Simulation summary

Calculations on Ag₂GaAlS₄ [#82] with r2SCAN yield an electron effective mass for density of states calculations of 0.22 m_0, an effective conduction band density of states (300 K) of 2.6e+18 cm^-3, a gap to the next-higher conduction band of 1.09 eV, a hole effective mass mh* of 1.7 m_0, a hole density-of-states effective mass of 2.6 m_0 and a 300 K effective density of valence-band states NV of 1.1e+20 cm^-3.

With r²SCAN+rVV10, we obtain for Ca₂PoI₂ [#164] an electron effective mass for density of states calculations of 1.4 m_0, an effective conduction band density of states (300 K) of 4e+19 cm^-3, a gap to the next-higher conduction band of 1.14 eV, a hole effective mass mh* of 0.95 m_0, a hole density-of-states effective mass of 2.3 m_0 and a 300 K effective density of valence-band states NV of 8.5e+19 cm^-3.

With r²SCAN+rVV10, we obtain for Tl2MgNpSe4 [P2/m] an electron effective mass for density of states calculations of 6.8 m_0, an effective conduction band density of states (300 K) of 4.5e+20 cm^-3, a splitting between the lowest CB and the next like-spin CB of 0.00 eV, a hole effective mass mh* of 0.61 m_0, a hole density-of-states effective mass of 0.97 m_0 and a 300 K effective density of valence-band states NV of 2.4e+19 cm^-3.

Calculations on murdochite-type Ni₆MnO₈ [#225] with r²SCAN+U yield an electron effective mass for density of states calculations of 1.5 m_0, an effective conduction band density of states (300 K) of 4.7e+19 cm^-3, a splitting between the lowest CB and the next like-spin CB of 0.63 eV, an exchange splitting between the conduction band minima of the two spin channels of 0.91 eV, a hole effective mass mh* of 1.5 m_0 and a hole density-of-states effective mass of 5.3 m_0.

Calculations on LaGaGe₂O₇ [#14] with r2SCAN yield an electron effective mass for density of states calculations of 0.39 m_0, an effective conduction band density of states (300 K) of 6.1e+18 cm^-3, a gap to the next-higher conduction band of 1.17 eV, a hole effective mass mh* of 3.6 m_0, a hole density-of-states effective mass of 5.2 m_0 and a 300 K effective density of valence-band states NV of 3e+20 cm^-3.

With r2SCAN, we obtain for K₃NdSm₂O₆ [#12] an electron effective mass for density of states calculations of 1.5 m_0, an effective conduction band density of states (300 K) of 4.7e+19 cm^-3, a gap to the next-higher conduction band of 0.68 eV, a hole effective mass mh* of 2.8 m_0, a hole density-of-states effective mass of 5.3 m_0 and a 300 K effective density of valence-band states NV of 3e+20 cm^-3.

Calculations on Ni(OH)F [#160] with r²SCAN+U+rVV10 yield an electron effective mass for density of states calculations of 1.3 m_0, an effective conduction band density of states (300 K) of 3.7e+19 cm^-3, a splitting between the lowest CB and the next like-spin CB of 0.51 eV, a hole effective mass mh* of 2.9 m_0, a hole density-of-states effective mass of 6.7 m_0 and a 300 K effective density of valence-band states NV of 4.3e+20 cm^-3.

Calculations on Sr₅Cu₂O₈ [#139] with r2SCAN yield an electron effective mass for density of states calculations of 1.0 m_0, an effective conduction band density of states (300 K) of 2.5e+19 cm^-3, a gap to the next-higher conduction band of 1.03 eV, a hole effective mass mh* of 1.4 m_0, a hole density-of-states effective mass of 2.0 m_0 and a 300 K effective density of valence-band states NV of 7e+19 cm^-3.

With r²SCAN+U+rVV10, we obtain for KNa₂TiCl₆ [#1] an electron effective mass for density of states calculations of 9.8 m_0, an effective conduction band density of states (300 K) of 7.7e+20 cm^-3, a splitting between the lowest CB and the next like-spin CB of 0.02 eV, an exchange splitting between the conduction band minima of the two spin channels of 0.64 eV, a hole effective mass mh* of 14 m_0 and a hole density-of-states effective mass of 6.7 m_0.

Calculations on AgGaGeSe₄ [#82] with r²SCAN+rVV10 yield an electron effective mass for density of states calculations of 0.19 m_0, an effective conduction band density of states (300 K) of 2.1e+18 cm^-3, a gap to the next-higher conduction band of 1.32 eV, a hole effective mass mh* of 1.4 m_0, a hole density-of-states effective mass of 6.6 m_0 and a 300 K effective density of valence-band states NV of 4.3e+20 cm^-3.

With r²SCAN+rVV10, we obtain for O [#136] an electron effective mass for density of states calculations of 5.3 m_0, an effective conduction band density of states (300 K) of 3e+20 cm^-3, a splitting between the lowest CB and the next like-spin CB of 0.39 eV, a hole effective mass mh* of 21 m_0, a hole density-of-states effective mass of 43 m_0 and a 300 K effective density of valence-band states NV of 7.1e+21 cm^-3.

With r²SCAN+U, we obtain for KFe₂(PO₄)₂ [#14] an electron effective mass for density of states calculations of 32 m_0, an effective conduction band density of states (300 K) of 4.6e+21 cm^-3, a splitting between the lowest CB and the next like-spin CB of 0.00 eV, a hole density-of-states effective mass of 23 m_0, a 300 K effective density of valence-band states NV of 2.8e+21 cm^-3 and a VB1–VB2 splitting in the spin channel of the VBM of 0.39 eV.

With r2SCAN, we obtain for BaSr2TiO5 [Immm] an electron effective mass for density of states calculations of 2.3 m_0, an effective conduction band density of states (300 K) of 8.5e+19 cm^-3, a gap to the next-higher conduction band of 0.05 eV, a hole effective mass mh* of 2.2 m_0, a hole density-of-states effective mass of 3.6 m_0 and a 300 K effective density of valence-band states NV of 1.7e+20 cm^-3.

Calculations on RbIO2F2 [Pca21] with r2SCAN yield an electron effective mass for density of states calculations of 2.7 m_0, an effective conduction band density of states (300 K) of 1.1e+20 cm^-3, a gap to the next-higher conduction band of 0.00 eV, a hole effective mass mh* of 4.1 m_0, a hole density-of-states effective mass of 10 m_0 and a 300 K effective density of valence-band states NV of 7.9e+20 cm^-3.

With r²SCAN+rVV10, we obtain for K₂TlAuCl₆ [#2] an electron effective mass for density of states calculations of 0.93 m_0, an effective conduction band density of states (300 K) of 2.2e+19 cm^-3, a gap to the next-higher conduction band of 2.78 eV, a hole effective mass mh* of 0.94 m_0, a hole density-of-states effective mass of 1.3 m_0 and a 300 K effective density of valence-band states NV of 3.6e+19 cm^-3.

With r²SCAN+rVV10, we obtain for Cu2CrSe4 [P-42m] an electron effective mass for density of states calculations of 3.4 m_0, an effective conduction band density of states (300 K) of 1.5e+20 cm^-3, a gap to the next-higher conduction band of 0.01 eV, a hole effective mass mh* of 0.70 m_0, a hole density-of-states effective mass of 1.6 m_0 and a 300 K effective density of valence-band states NV of 5.3e+19 cm^-3.

Calculations on C₁₄H₁₂N₄O₃S [#4] with r²SCAN+rVV10 yield an electron effective mass for density of states calculations of 15 m_0, an effective conduction band density of states (300 K) of 1.5e+21 cm^-3, a gap to the next-higher conduction band of 0.00 eV, a hole effective mass mh* of 6.3 m_0, a hole density-of-states effective mass of 5.7 m_0 and a 300 K effective density of valence-band states NV of 3.4e+20 cm^-3.

Calculations on Li₃BaP₂ [#12] with r2SCAN yield an electron effective mass for density of states calculations of 2.1 m_0, an effective conduction band density of states (300 K) of 7.8e+19 cm^-3, a gap to the next-higher conduction band of 0.86 eV, a hole effective mass mh* of 0.73 m_0, a hole density-of-states effective mass of 1.6 m_0 and a 300 K effective density of valence-band states NV of 5e+19 cm^-3.

With r²SCAN+U, we obtain for KFeCl₃ [#62] an electron effective mass for density of states calculations of 22 m_0, an effective conduction band density of states (300 K) of 2.6e+21 cm^-3, a splitting between the lowest CB and the next like-spin CB of 0.00 eV, a hole effective mass mh* of 11 m_0, a hole density-of-states effective mass of 12 m_0 and a 300 K effective density of valence-band states NV of 1.1e+21 cm^-3.

Calculations on Rb₆Au₂BrCl₃ [#12] with r²SCAN+rVV10 yield an electron effective mass for density of states calculations of 0.72 m_0, an effective conduction band density of states (300 K) of 1.5e+19 cm^-3, a gap to the next-higher conduction band of 0.19 eV, a hole effective mass mh* of 4.2 m_0, a hole density-of-states effective mass of 10 m_0 and a 300 K effective density of valence-band states NV of 8.1e+20 cm^-3.

With r2SCAN, we obtain for LaAg₂PuO₂Te₂ [#99] an electron effective mass for density of states calculations of 10 m_0, an effective conduction band density of states (300 K) of 8.2e+20 cm^-3, a splitting between the lowest CB and the next like-spin CB of 0.00 eV, a hole effective mass mh* of 17 m_0, a hole density-of-states effective mass of 7.1 m_0 and a 300 K effective density of valence-band states NV of 4.8e+20 cm^-3.

With r2SCAN, we obtain for AgHg₃SbO₆ [#167] an electron effective mass for density of states calculations of 0.72 m_0, an effective conduction band density of states (300 K) of 1.5e+19 cm^-3, a gap to the next-higher conduction band of 2.31 eV, a hole effective mass mh* of 2.6 m_0, a hole density-of-states effective mass of 5.3 m_0 and a 300 K effective density of valence-band states NV of 3.1e+20 cm^-3.

With r²SCAN+rVV10, we obtain for Cs₃LaSm₂Te₆ [#12] an electron effective mass for density of states calculations of 1.2 m_0, an effective conduction band density of states (300 K) of 3.5e+19 cm^-3, a gap to the next-higher conduction band of 0.27 eV, a hole effective mass mh* of 0.65 m_0, a hole density-of-states effective mass of 1.2 m_0 and a 300 K effective density of valence-band states NV of 3.4e+19 cm^-3.

With r²SCAN+U, we obtain for Sr2Ni(BO3)2 [C2/m] an electron effective mass for density of states calculations of 11 m_0, an effective conduction band density of states (300 K) of 9e+20 cm^-3, a splitting between the lowest CB and the next like-spin CB of 0.14 eV, a hole effective mass mh* of 2.7 m_0, a hole density-of-states effective mass of 5.4 m_0 and a 300 K effective density of valence-band states NV of 3.2e+20 cm^-3.

With r²SCAN+rVV10, we obtain for CsCuNpSe₃ [#63] an electron effective mass for density of states calculations of 5.6 m_0, an effective conduction band density of states (300 K) of 3.3e+20 cm^-3, a splitting between the lowest CB and the next like-spin CB of 0.00 eV, a hole effective mass mh* of 1.6 m_0, a hole density-of-states effective mass of 3.8 m_0 and a 300 K effective density of valence-band states NV of 1.9e+20 cm^-3.

Calculations on Sr₃P₂ [#122] with r²SCAN+rVV10 yield an electron effective mass for density of states calculations of 0.28 m_0, an effective conduction band density of states (300 K) of 3.8e+18 cm^-3, a gap to the next-higher conduction band of 0.59 eV, a hole effective mass mh* of 0.95 m_0, a hole density-of-states effective mass of 1.4 m_0 and a 300 K effective density of valence-band states NV of 4.4e+19 cm^-3.

Calculations on SrYb(OH)₂Cl₂ [#156] with r2SCAN yield an electron effective mass for density of states calculations of 0.45 m_0, an effective conduction band density of states (300 K) of 7.6e+18 cm^-3, a gap to the next-higher conduction band of 1.00 eV and an energy separation ΔE to the next valence band of 0.00 eV.

With r2SCAN, we obtain for Ba₂LaNpO₆ [#14] an electron effective mass for density of states calculations of 14 m_0, an effective conduction band density of states (300 K) of 1.3e+21 cm^-3, a splitting between the lowest CB and the next like-spin CB of 0.00 eV, a hole effective mass mh* of 14 m_0, a hole density-of-states effective mass of 9.0 m_0 and a 300 K effective density of valence-band states NV of 6.8e+20 cm^-3.

Calculations on CuZn3InS5 [P1] with r2SCAN yield an electron effective mass for density of states calculations of 0.19 m_0, an effective conduction band density of states (300 K) of 2.1e+18 cm^-3, a gap to the next-higher conduction band of 0.75 eV, a hole effective mass mh* of 1.7 m_0, a hole density-of-states effective mass of 2.0 m_0 and a 300 K effective density of valence-band states NV of 7.1e+19 cm^-3.

Calculations on CsKNbSe₂S [#12] with r²SCAN+rVV10 yield an electron effective mass for density of states calculations of 1.6 m_0, an effective conduction band density of states (300 K) of 5.2e+19 cm^-3, a gap to the next-higher conduction band of 0.43 eV, a hole effective mass mh* of 3.0 m_0, a hole density-of-states effective mass of 6.5 m_0 and a 300 K effective density of valence-band states NV of 4.2e+20 cm^-3.

With r2SCAN, we obtain for Mg30ZnNbO32 [P4/mmm] an electron effective mass for density of states calculations of 0.23 m_0, an effective conduction band density of states (300 K) of 2.8e+18 cm^-3, a splitting between the lowest CB and the next like-spin CB of 1.77 eV, an exchange splitting between the conduction band minima of the two spin channels of 0.11 eV, a hole effective mass mh* of 50 m_0 and a hole density-of-states effective mass of 16 m_0.

Calculations on CaZnBr₄ [#63] with r²SCAN+rVV10 yield an electron effective mass for density of states calculations of 0.51 m_0, an effective conduction band density of states (300 K) of 9.1e+18 cm^-3, a gap to the next-higher conduction band of 0.64 eV, a hole effective mass mh* of 1.5 m_0, a hole density-of-states effective mass of 3.2 m_0 and a 300 K effective density of valence-band states NV of 1.4e+20 cm^-3.